Computed values

1. anatase TiO<sub>2</sub> (I41/amd) with H/(H+O) = 3.12% (1.8×10²¹ cm⁻³), periodic array of neutral dopants, at the undoped r2SCAN lattice, no spin-orbit coupling: r²SCAN (remark: not checked against measurements) Fermi energy referenced to the CBM (RBA, dopant-free host, same electron density) 0.449 eV, rigid-band DOS at E<sub>F</sub> of the host at the same n-type carrier concentration 8.6e+21 per eV per cm³
2. hydrogen-doped In<sub>2</sub>O<sub>3</sub> (Ia-3) containing 4.8×10²⁰ cm⁻³ of substitutional H_O (1.04% of that sublattice), periodic array of neutral dopants, at the undoped r2SCAN lattice, no spin-orbit coupling: r²SCAN (remark: not checked against measurements) Fermi level relative to the conduction band minimum of the undoped host at the same electron concentration with a jellium background 0.846 eV
3. Al-site-doped AlP (F-43m) with 3.8×10²⁰ Si atoms per cm³ (1.56% of that sublattice), periodic array of neutral dopants, at the undoped r2SCAN lattice, no spin-orbit coupling: TASK on r2SCAN geometries (remark: not checked against measurements) Fermi energy referenced to the CBM (RBA, dopant-free host, same electron density) 0.245 eV, rigid-band DOS at E<sub>F</sub> of the host at the same n-type carrier concentration 2.5e+21 per eV per cm³
4. R3m-phase InGaZnO<sub>4</sub> doped on the Zn site at V/(V + Zn) = 11.1 at.% (1.4×10²¹ V atoms/cm³), crystal with Ga and Zn in separate layers, periodic array of neutral dopants, at the undoped r2SCAN lattice, no spin-orbit coupling: TASK on r2SCAN geometries (remark: not checked against measurements) Fermi energy referenced to the CBM (RBA, dopant-free host, same electron density) 1.249 eV, rigid-band DOS at E<sub>F</sub> of the host at the same n-type carrier concentration 2.1e+21 per eV per cm³
5. CdSe:Cl (wurtzite, P6₃mc) with Cl replacing 1.39% of the Se atoms (2.4×10²⁰ cm⁻³), periodic array of neutral dopants, at the undoped r2SCAN+rVV10 lattice, no spin-orbit coupling: r²SCAN (remark: not checked against measurements) Fermi level relative to the conduction band minimum of the undoped host at the same electron concentration with a jellium background 0.815 eV
6. In-site-doped InGaZnO<sub>4</sub> (R3m, Nb/(Nb + In) = 6.25 at.%, N_Nb = 7.7×10²⁰ cm⁻³), crystal with Ga and Zn in separate layers, periodic array of neutral dopants, at the undoped r2SCAN lattice, site symmetry 3m, no spin-orbit coupling: LAK on r2SCAN geometries (remark: not checked against measurements; another form is close in energy, and other methods may prefer it) Fermi energy referenced to the CBM (RBA, dopant-free host, same electron density) 0.971 eV, rigid-band DOS at E<sub>F</sub> of the host at the same n-type carrier concentration 1.5e+21 per eV per cm³
7. Si-doped α-Ga<sub>2</sub>O<sub>3</sub> (R-3c) with 3.12% of the Ga sites substituted (1.3×10²¹ cm⁻³), periodic array of neutral dopants, at the undoped r2SCAN lattice, no spin-orbit coupling: HSE06 on r2SCAN geometries (remark: not checked against measurements) electron Fermi energy referenced to the conduction band edge 1.323 eV
8. cubic SrTiO3 (Pm-3m) with Cl on 2.08% of the O sites (1.0×10²¹ cm⁻³), periodic array of neutral dopants, at the undoped r2SCAN lattice, no spin-orbit coupling: LAK on r2SCAN geometries (remark: not checked against measurements; forms that distort the whole host were lower) Fermi level relative to the conduction band minimum of the undoped host at the same electron concentration with a jellium background 0.149 eV
9. Zn-site-doped ZnTe (F-43m) with 5.6×10²⁰ Al atoms per cm³ (3.12% of that sublattice), periodic array of neutral dopants, at the undoped r2SCAN+rVV10 lattice, no spin-orbit coupling: LAK on r2SCAN geometries (remark: not checked against measurements; the sampled k-points may miss some valleys) electron Fermi energy referenced to the conduction band edge 0.496 eV
10. Sb-site-doped InSb (F-43m) with 4.5×10²⁰ Te atoms per cm³ (3.12% of that sublattice), periodic array of neutral dopants, at the undoped r2SCAN+rVV10 lattice, no spin-orbit coupling: HSE06 on r2SCAN geometries (remark: not checked against measurements; the sampled k-points may miss some valleys) Fermi level relative to the conduction band minimum of the undoped host at the same electron concentration with a jellium background 0.973 eV
11. Te-site-doped CdTe (F-43m) with 4.5×10²⁰ I atoms per cm³ (3.12% of that sublattice), periodic array of neutral dopants, at the undoped r2SCAN+rVV10 lattice, no spin-orbit coupling: r²SCAN (remark: not checked against measurements) Fermi energy referenced to the CBM (RBA, dopant-free host, same electron density) 1.003 eV, rigid-band DOS at E<sub>F</sub> of the host at the same n-type carrier concentration 1.9e+21 per eV per cm³
12. cubic SrTiO<sub>3</sub> (Pm-3m) with a 6.25% W fraction on the Ti sublattice (1.0×10²¹ cm⁻³), periodic array of neutral dopants, at the undoped r2SCAN lattice, no spin-orbit coupling: TASK on r2SCAN geometries (remark: not checked against measurements) electron Fermi energy referenced to the conduction band edge 0.258 eV
13. Al-site-doped AlP (F-43m) with 3.8×10²⁰ Ge atoms per cm³ (1.56% of that sublattice), periodic array of neutral dopants, at the undoped r2SCAN lattice, no spin-orbit coupling: LAK on r2SCAN geometries (remark: not checked against measurements; dopant states pin the Fermi level, so the carrier count is an estimate) electron Fermi energy referenced to the conduction band edge 0.107 eV
14. MgZnO2 (Pmc21) with H on 6.25% of the O sites (2.6×10²¹ cm⁻³), ordered alloy, periodic array of neutral dopants, site beside 2 Mg and 2 Zn, at the undoped r2SCAN lattice, site symmetry m, no spin-orbit coupling: HSE06 on r2SCAN geometries (remark: not checked against measurements; another form is close in energy, and other methods may prefer it) Fermi energy referenced to the CBM (RBA, dopant-free host, same electron density) 1.589 eV, rigid-band DOS at E<sub>F</sub> of the host at the same n-type carrier concentration 3.3e+21 per eV per cm³
15. Cl-doped α-Ga<sub>2</sub>O<sub>3</sub> (R-3c) with 4.17% of the O sites substituted (2.6×10²¹ cm⁻³), periodic array of neutral dopants, at the undoped r2SCAN lattice, no spin-orbit coupling: LAK on r2SCAN geometries (remark: not checked against measurements) electron Fermi energy referenced to the conduction band edge 1.738 eV
16. rutile GeO<sub>2</sub>:Sb (P42/mnm) with Sb_Ge on 4.17% of Ge sites, 1.5×10²¹ cm⁻³, periodic array of neutral dopants, at the undoped r2SCAN lattice, no spin-orbit coupling: LAK on r2SCAN geometries (remark: not checked against measurements) Fermi level relative to the conduction band minimum of the undoped host at the same electron concentration with a jellium background 1.265 eV
17. α-Ga2O3 (R-3c) with H on 2.08% of the O sites (1.3×10²¹ cm⁻³), periodic array of neutral dopants, at the undoped r2SCAN lattice, no spin-orbit coupling: HSE06 on r2SCAN geometries (remark: not checked against measurements) Fermi energy referenced to the CBM (RBA, dopant-free host, same electron density) 1.294 eV, rigid-band DOS at E<sub>F</sub> of the host at the same n-type carrier concentration 1.9e+21 per eV per cm³
18. Zn-site-doped ZnSe (F-43m) with 6.9×10²⁰ Al atoms per cm³ (3.12% of that sublattice), periodic array of neutral dopants, at the undoped r2SCAN lattice, no spin-orbit coupling: TASK on r2SCAN geometries (remark: not checked against measurements; the sampled k-points may miss some valleys) electron Fermi energy referenced to the conduction band edge 1.032 eV
19. wurtzite CdS (P63mc) with Ga on 2.78% of the Cd sites (5.5×10²⁰ cm⁻³), periodic array of neutral dopants, at the undoped r2SCAN+rVV10 lattice, no spin-orbit coupling: r²SCAN (remark: not checked against measurements) Fermi level relative to the conduction band minimum of the undoped host at the same electron concentration with a jellium background 0.950 eV
20. BP (space group F-43m) doped with S to 2.7×10²¹ cm⁻³ (6.25% substitution of P), periodic array of neutral dopants, at the undoped r2SCAN lattice, no spin-orbit coupling: LAK on r2SCAN geometries (remark: not checked against measurements) electron Fermi energy referenced to the conduction band edge 0.436 eV
21. MgZnO2 (Pmc21) with H on 3.12% of the O sites (1.3×10²¹ cm⁻³), ordered alloy, periodic array of neutral dopants, site beside 2 Mg and 2 Zn, at the undoped r2SCAN lattice, site symmetry m, no spin-orbit coupling: LAK on r2SCAN geometries (remark: not checked against measurements; another form is close in energy, and other methods may prefer it) Fermi level relative to the conduction band minimum of the undoped host at the same electron concentration with a jellium background 1.086 eV
22. germanium-doped In<sub>2</sub>O<sub>3</sub> (Ia-3) containing 4.8×10²⁰ cm⁻³ of substitutional Ge_In (1.56% of that sublattice), periodic array of neutral dopants, site beside 6 O, at the undoped r2SCAN lattice, site symmetry -3, no spin-orbit coupling: TASK on r2SCAN geometries (remark: not checked against measurements; another form is close in energy, and other methods may prefer it) electron Fermi energy referenced to the conduction band edge 0.759 eV
23. Zn-site-doped InGaZnO<sub>4</sub> (R3m, Sn/(Sn + Zn) = 4 at.%, N_Sn = 4.9×10²⁰ cm⁻³), crystal with Ga and Zn in separate layers, periodic array of neutral dopants, at the undoped r2SCAN lattice, no spin-orbit coupling: TASK on r2SCAN geometries (remark: not checked against measurements) Fermi energy referenced to the CBM (RBA, dopant-free host, same electron density) 1.051 eV, rigid-band DOS at E<sub>F</sub> of the host at the same n-type carrier concentration 1.7e+21 per eV per cm³
24. anatase TiO<sub>2</sub> (I41/amd) with Sb/(Sb+Ti) = 6.25% (1.8×10²¹ cm⁻³), periodic array of neutral dopants, at the undoped r2SCAN lattice, no spin-orbit coupling: r²SCAN (remark: not checked against measurements) Fermi level relative to the conduction band minimum of the undoped host at the same electron concentration with a jellium background 0.450 eV
25. InGaZnO4 (R3m) with Re on 11.1% of the In sites (1.4×10²¹ cm⁻³), crystal with Ga and Zn in separate layers, periodic array of neutral dopants, at the undoped r2SCAN lattice, no spin-orbit coupling: LAK on r2SCAN geometries (remark: not checked against measurements) electron Fermi energy referenced to the conduction band edge 1.252 eV
26. Zn<sub>2</sub>SnO<sub>4</sub> (P<sub>4122</sub>) with 6.25% of the Zn sites occupied by Al (1.5×10²¹ cm⁻³), periodic array of neutral dopants, site beside 6 O, at the undoped r2SCAN lattice, site symmetry 2, no spin-orbit coupling: HSE06 on r2SCAN geometries (remark: not checked against measurements) Fermi level relative to the conduction band minimum of the undoped host at the same electron concentration with a jellium background 1.439 eV
27. bulk ZnO (P63mc) in which arsenic occupies 2.78% of the zinc positions (impurity density 1.2×10²¹ cm⁻³), periodic array of neutral dopants, at the undoped r2SCAN lattice, site symmetry m, no spin-orbit coupling: HSE06 on r2SCAN geometries (remark: not checked against measurements; another form is close in energy, and other methods may prefer it) Fermi level relative to the conduction band minimum of the undoped host at the same electron concentration with a jellium background 1.214 eV
28. cubic SrTiO<sub>3</sub> (Pm-3m) with a 12.5% Y fraction on the Sr sublattice (2.1×10²¹ cm⁻³), periodic array of neutral dopants, at the undoped r2SCAN lattice, no spin-orbit coupling: HSE06 on r2SCAN geometries (remark: not checked against measurements; forms that distort the whole host were lower) Fermi level relative to the conduction band minimum of the undoped host at the same electron concentration with a jellium background 0.262 eV
29. GaP (F-43m) with Te on 6.25% of the P sites (1.5×10²¹ cm⁻³), periodic array of neutral dopants, at the undoped r2SCAN lattice, no spin-orbit coupling: r²SCAN (remark: not checked against measurements; the sampled k-points may miss some valleys) Fermi level relative to the conduction band minimum of the undoped host at the same electron concentration with a jellium background 0.313 eV
30. MgZnO<sub>2</sub>:Nb (space group Pmc2₁) with Nb substituting 6.25% of Zn, [Nb_Zn] = 1.3×10²¹ cm⁻³, ordered alloy, periodic array of neutral dopants, at the undoped r2SCAN lattice, no spin-orbit coupling: TASK on r2SCAN geometries (remark: not checked against measurements) Fermi level relative to the conduction band minimum of the undoped host at the same electron concentration with a jellium background 1.032 eV
31. α-Ga<sub>2</sub>O<sub>3</sub> in space group R-3c with H on 1.04% of its O sites, N(H) = 6.5×10²⁰ cm⁻³, periodic array of neutral dopants, at the undoped r2SCAN lattice, no spin-orbit coupling: LAK on r2SCAN geometries (remark: not checked against measurements) Fermi energy referenced to the CBM (RBA, dopant-free host, same electron density) 0.864 eV, rigid-band DOS at E<sub>F</sub> of the host at the same n-type carrier concentration 1.3e+21 per eV per cm³
32. R3m-phase InGaZnO<sub>4</sub> doped on the Zn site at Ge/(Ge + Zn) = 11.1 at.% (1.4×10²¹ Ge atoms/cm³), crystal with Ga and Zn in separate layers, periodic array of neutral dopants, at the undoped r2SCAN lattice, site symmetry m, no spin-orbit coupling: TASK on r2SCAN geometries (remark: not checked against measurements) Fermi energy referenced to the CBM (RBA, dopant-free host, same electron density) 1.793 eV, rigid-band DOS at E<sub>F</sub> of the host at the same n-type carrier concentration 3.1e+21 per eV per cm³